Calculated properties

crystal, case, functional, remark, result
monoclinic β-Ga2O3 (C2/m) with 1.67% of the Ga atoms replaced by W (6.3×10²⁰ cm⁻³), "r2SCAN cell dimensions of the dopant-free crystal, periodic neutral dopants on 6-coordinate sites with O ligands, local point group m, spin-orbit effects excluded", LAK on r2SCAN geometries, "not checked against measurements; dopant states pin the Fermi level, so the carrier count is an estimate", "computed average energy above Ev of the dopant-induced gap band in the majority-spin channel 3.00 eV; computed bottom of the majority-spin impurity band in the band gap, measured from the valence band maximum 2.99 eV; computed in-gap impurity band (IB) upper edge for majority spin (VBM = 0) 3.00 eV; occupancy of the majority-spin in-gap impurity band 100 %; in-gap IB weight on W (majority spin, ↑) 80 %; weight on the first coordination shell of W of the majority-spin impurity band (IB) within the bandgap 9 %"
"W-substituted InGaZnO4 (R3m, 11.1% of the Zn sublattice, 1.4×10²¹ cm⁻³)", "layered Ga/Zn ordering, periodically repeated neutral impurities of Cs symmetry, r2SCAN lattice of the pure host crystal, spin-orbit coupling not included", TASK on r2SCAN geometries, not checked against measurements, "computed average energy above Ev of the dopant-induced gap band in the majority-spin channel 2.47 eV; computed bottom of the majority-spin impurity band in the band gap, measured from the valence band maximum 2.44 eV; computed in-gap impurity band (IB) upper edge for majority spin (VBM = 0) 2.50 eV; occupancy of the majority-spin in-gap impurity band 100 %; in-gap IB weight on W (majority spin, ↑) 71 %; weight on the first coordination shell of W of the majority-spin impurity band (IB) within the bandgap 17 %"
heavily nitrogen-doped 4H-SiC (P6_3mc) with 1.56% silicon-site substitution (7.6×10²⁰ cm⁻³), "dopants: neutral and periodic, site: quasi-cubic, neighbors: 4 C, lattice: undoped r2SCAN, site symmetry: m, SOC: off", TASK on r2SCAN geometries, "not checked against measurements; another form is close in energy, and other methods may prefer it", "computed average energy above Ev of the dopant-induced gap band in the majority-spin channel 0.94 eV; computed bottom of the majority-spin impurity band in the band gap, measured from the valence band maximum 0.80 eV; computed in-gap impurity band (IB) upper edge for majority spin (VBM = 0) 1.00 eV; occupancy of the majority-spin in-gap impurity band 100 %; in-gap IB weight on N (majority spin, ↑) 34 %; weight on the first coordination shell of N of the majority-spin impurity band (IB) within the bandgap 33 %"
2H-WS2 (P63/mmc) with Cl on 1.56% of the S sites (5.7×10²⁰ cm⁻³), "bulk layered crystal, periodic array of neutral dopants, at the undoped r2SCAN+rVV10 lattice, no spin-orbit coupling", LAK on r2SCAN+rVV10 geometries, not checked against measurements; its carriers are neither clearly free nor bound, "computed average energy above Ev of the dopant-induced gap band in the majority-spin channel 1.15 eV; computed bottom of the majority-spin impurity band in the band gap, measured from the valence band maximum 0.99 eV; computed in-gap impurity band (IB) upper edge for majority spin (VBM = 0) 1.27 eV; occupancy of the majority-spin in-gap impurity band 60 %; in-gap IB weight on Cl (majority spin, ↑) 7 %; weight on the first coordination shell of Cl of the majority-spin impurity band (IB) within the bandgap 53 %"
2H-MoTe2 (P63/mmc) with Re on 4.17% of the Mo sites (5.4×10²⁰ cm⁻³), "bulk layered crystal, periodic array of neutral dopants, at the undoped r2SCAN+rVV10 lattice, site symmetry mm2, no spin-orbit coupling", r2SCAN on r2SCAN+rVV10 geometries, "not checked against measurements; another form is close in energy, and other methods may prefer it", "computed average energy above Ev of the dopant-induced gap band in the majority-spin channel 0.51 eV; computed bottom of the majority-spin impurity band in the band gap, measured from the valence band maximum 0.35 eV; computed in-gap impurity band (IB) upper edge for majority spin (VBM = 0) 0.58 eV; occupancy of the majority-spin in-gap impurity band 100 %; in-gap IB weight on Re (majority spin, ↑) 26 %; weight on the first coordination shell of Re of the majority-spin impurity band (IB) within the bandgap 11 %"